C14H9BrN2 (P21)
functional: r2SCAN+rVV10
elastic constant C11: 18.0 GPa
elastic constant C12: 12.3 GPa
elastic constant C13: 7.8 GPa
elastic constant C22: 19.3 GPa
elastic constant C23: 8.7 GPa
elastic constant C33: 23.2 GPa

Sc3Ir2Ag (P4/mmm, tetragonal)
functional: DFT (r2SCAN)
elastic constant C11: 232 GPa
elastic constant C12: 83.4 GPa
elastic constant C13: 96.9 GPa
elastic constant C33: 163 GPa
elastic constant C44: 65.7 GPa
elastic constant C66: 53.0 GPa

Hf2ZnN (P63/mmc, hexagonal)
functional: DFT (r2SCAN)
elastic constant C11: 301 GPa
elastic constant C12: 78.2 GPa
elastic constant C13: 94.7 GPa
elastic constant C33: 249 GPa
elastic constant C44: 85.8 GPa

C10H16N2O4 (P21, monoclinic)
functional: r2SCAN+rVV10
elastic constant C44: 4.7 GPa
elastic constant C55: 3.4 GPa
elastic constant C66: 5.5 GPa
elastic constant C15: 2.1 GPa
elastic constant C25: -0.7 GPa
elastic constant C35: 0.4 GPa

cupric selenate (CuSeO4) (Pnma, orthorhombic)
functional: DFT (r2SCAN)
elastic constant C44: 28.7 GPa
elastic constant C55: 36.1 GPa
elastic constant C66: 27.1 GPa

LuAgSi (P-62m, hexagonal)
functional: DFT (r2SCAN)
elastic constant C11: 179 GPa
elastic constant C12: 53.6 GPa
elastic constant C13: 68.8 GPa
elastic constant C33: 180 GPa
elastic constant C44: 75.9 GPa

Mg4Ni2In3 (C2/m, monoclinic)
functional: DFT (r2SCAN)
elastic constant C46: -10.2 GPa

SrSn3Sb4 (Pnma, orthorhombic)
functional: r2SCAN+rVV10
elastic constant C11: 56.8 GPa
elastic constant C12: 27.1 GPa
elastic constant C13: 18.7 GPa
elastic constant C22: 78.7 GPa
elastic constant C23: 21.2 GPa
elastic constant C33: 51.2 GPa

Ca4PtGa3 (Pmm2, orthorhombic)
functional: DFT (r2SCAN)
elastic constant C11: 46.7 GPa
elastic constant C12: 34.0 GPa
elastic constant C13: 35.1 GPa
elastic constant C22: 93.6 GPa
elastic constant C23: 26.9 GPa
elastic constant C33: 71.5 GPa

Sn3Te2Se (P-3m1, trigonal)
functional: r2SCAN+rVV10
elastic constant C11: 91.0 GPa
elastic constant C12: 22.3 GPa
elastic constant C13: 37.0 GPa
elastic constant C33: 72.8 GPa
elastic constant C44: 51.3 GPa
elastic constant C14: 22.4 GPa

V2O3F3 (P1)
functional: r2SCAN+U
elastic constant C44: 51.5 GPa
elastic constant C55: 57.1 GPa
elastic constant C66: 56.9 GPa
elastic constant C14: -18.2 GPa
elastic constant C15: -1.2 GPa
elastic constant C16: 3.1 GPa

Zr2NbSe6 (C2/m, monoclinic)
functional: r2SCAN+rVV10
elastic constant C46: 18.7 GPa

C4H8N2OS (P21/c, monoclinic)
functional: r2SCAN+rVV10
elastic constant C46: 3.7 GPa

CeCoGa (C2/m, monoclinic)
functional: DFT (r2SCAN)
elastic constant C46: -2.0 GPa

MnSnSb2O8 (Cmmm, orthorhombic)
functional: r2SCAN+U
elastic constant C44: 69.5 GPa
elastic constant C55: 109 GPa
elastic constant C66: 37.2 GPa

ZrNb5 (Cmmm, orthorhombic)
functional: DFT (r2SCAN)
elastic constant C44: 13.0 GPa
elastic constant C55: 63.3 GPa
elastic constant C66: 11.3 GPa